{"compound": "Pnma titanium monosilicide (001)/Fm3̄m potassium bromide (110)", "method": "r²SCAN+rVV10 with HSE06 band edges", "remark": "this method failed a lab check: a barrier's change between two metals on one substrate", "ΦBn [eV]": 1.36, "ΦBp [eV]": 4.15}
{"compound": "Fm-3m Ag(111) on I4/m CsAgO(110), fit 2", "method": "r²SCAN+rVV10", "d_min (film–substrate) [Å]": 2.73, "interfacial dipole [eV]": 2.51}
{"compound": "P63/mmc ZrNi3(10-10) on P63mc GaN(10-10)", "method": "r²SCAN+rVV10 with HSE06 band edges", "remark": "this method failed a lab check: a barrier's change between two metals on one substrate", "ΦBn [eV]": 1.76, "ΦBp [eV]": 1.44}
{"compound": "Pa-3 SrN2O6(100) on I4/m XeIF7(001)", "method": "r²SCAN+rVV10 with HSE06 band edges", "valence band offset ΔEv (positive if lower in XeIF₇) [eV]": 1.41, "conduction band offset ΔEc (positive if lower in XeIF₇) [eV]": 2.49}